Formula; Space group; Theory; Remark; Result
FeSeS; Pmn2_1; r2SCAN; -; harmonic mean of the directional hole effective masses 0.750 mₑ
YGaSe3; P3m1; r2SCAN+rVV10; -; harmonic mean of the directional hole effective masses 0.521 mₑ
Fr2KYI6; Fm-3m; r2SCAN+SOC; -; harmonic mean of the directional hole effective masses 1.288 mₑ
LiCdIrH6; F-43m; r2SCAN; -; harmonic mean of the directional hole effective masses 0.783 mₑ
In3Ga2AlN6; P3m1; r2SCAN; -; harmonic mean of the directional hole effective masses 0.375 mₑ
BaSrPb2O6; Imm2; r2SCAN; doubtful; harmonic mean of the directional hole effective masses 0.880 mₑ
Ca2MgBiAs; Cmc21; PBEsol; -; "harmonic mean of the directional hole effective masses 0.213 mₑ; VRH shear modulus G 27.07 GPa; E_VRH 66.50 GPa; Poisson's ratio (Voigt–Reuss–Hill average) 0.228; isotropic aggregate VP 4.019 km/s"
CsGeSbBr6; P312; r2SCAN+D3(BJ); doubtful; harmonic mean of the directional hole effective masses 3.662 mₑ
MgHgZn2Se4; I-42m; MS0; -; harmonic mean of the directional hole effective masses 0.312 mₑ
Sc3AlGeO8; Cm; r2SCAN+rVV10; -; harmonic mean of the directional hole effective masses 2.003 mₑ
MgAs2O6; P-31m; rMGGAC; doubtful; harmonic mean of the directional hole effective masses 3.241 mₑ
yttrium orthoniobate (YNbO4); C2/m; PBEsol; doubtful; harmonic mean of the directional hole effective masses 8.194 mₑ
Ca2Na2SeTeF2; P4mm; LDA; -; harmonic mean of the directional hole effective masses 0.641 mₑ
ScBi2O4Br; P4/mmm; r2SCAN; -; harmonic mean of the directional hole effective masses 0.825 mₑ
KAgH3; I4/mmm; MN15-L; -; harmonic mean of the directional hole effective masses 0.306 mₑ
InAl2SbAs2; Cm; PBEsol; -; "harmonic mean of the directional hole effective masses 0.138 mₑ; VRH shear modulus G 31.32 GPa; E_VRH 80.02 GPa; Poisson's ratio (Voigt–Reuss–Hill average) 0.278; Vickers hardness predicted by an empirical model 4.729 GPa"